DFT results

Y3Mg3CuGa2 (P-62m) by DFT (r2SCAN) => average Bader volume per Y atom 18.1 Å³, average Bader volume per Mg atom 8.6 Å³, average Bader volume per Cu atom 41.5 Å³, average Bader volume per Ga atom 38.6 Å³
SrMgI4 (P2/m) by r²SCAN+rVV10 => average Bader volume per Sr atom 20.0 Å³, average Bader volume per Mg atom 6.8 Å³, average Bader volume per I atom 52.3 Å³
La12GeSi6 (Im-3) by DFT (r2SCAN) => average Bader volume per La atom 29.1 Å³, average Bader volume per Ge atom 43.9 Å³, average Bader volume per Si atom 28.3 Å³
Sc6MgSn (P4/mmm) by DFT (r2SCAN) => average Bader volume per Sc atom 20.5 Å³, average Bader volume per Mg atom 24.6 Å³, average Bader volume per Sn atom 41.2 Å³
Pd2Pt3Zn2 (C2/m) by DFT (r2SCAN) => average Bader volume per Pd atom 15.0 Å³, average Bader volume per Pt atom 16.8 Å³, average Bader volume per Zn atom 10.7 Å³
lead hexaaluminate (P63/mmc) by DFT (r2SCAN) => average Bader volume per Pb atom 18.4 Å³, average Bader volume per Al atom 3.3 Å³, average Bader volume per O atom 12.5 Å³
KTlBeI4 (P21/m) by r²SCAN+rVV10 => average Bader volume per K atom 22.4 Å³, average Bader volume per Tl atom 34.0 Å³, average Bader volume per Be atom 2.7 Å³, average Bader volume per I atom 50.0 Å³
Ca3Cu2Zn2Si4 (Immm) by DFT (r2SCAN) => average Bader volume per Ca atom 13.7 Å³, average Bader volume per Cu atom 19.9 Å³, average Bader volume per Zn atom 15.7 Å³, average Bader volume per Si atom 23.6 Å³
CsRbSn2Sb2 (P3m1) by r²SCAN+rVV10 => average Bader volume per Cs atom 40.9 Å³, average Bader volume per Rb atom 31.3 Å³, average Bader volume per Sn atom 39.0 Å³, average Bader volume per Sb atom 43.2 Å³
BaSc2(P2O7)2 (P-1) by DFT (r2SCAN) => average Bader volume per Ba atom 26.3 Å³, average Bader volume per Sc atom 8.3 Å³, average Bader volume per P atom 2.8 Å³, average Bader volume per O atom 16.3 Å³
Li2Mn3PuS6 (C2/m) by DFT (r2SCAN) => average Bader volume per Li atom 3.8 Å³, average Bader volume per Mn atom 11.2 Å³, average Bader volume per Pu atom 18.5 Å³, average Bader volume per S atom 26.4 Å³
ordered Mg0.8Zn0.2Pd (P4/mmm) by DFT (r2SCAN) => average Bader volume per Mg atom 5.5 Å³, average Bader volume per Pd atom 23.9 Å³, average Bader volume per Zn atom 11.5 Å³
LuAl (Pbcm) by DFT (r2SCAN) => average Bader volume per Lu atom 17.8 Å³, average Bader volume per Al atom 25.7 Å³
HfZrSi (Ima2) by DFT (r2SCAN) => average Bader volume per Hf atom 18.8 Å³, average Bader volume per Zr atom 16.9 Å³, average Bader volume per Si atom 21.1 Å³
YZn2Ge (P4/mmm) by DFT (r2SCAN) => average Bader volume per Y atom 15.0 Å³, average Bader volume per Zn atom 18.0 Å³, average Bader volume per Ge atom 23.6 Å³
Sc2Ru5GaSi2 (P4/mbm) by DFT (r2SCAN) => average Bader volume per Sc atom 10.3 Å³, average Bader volume per Ru atom 19.0 Å³, average Bader volume per Ga atom 12.7 Å³, average Bader volume per Si atom 9.8 Å³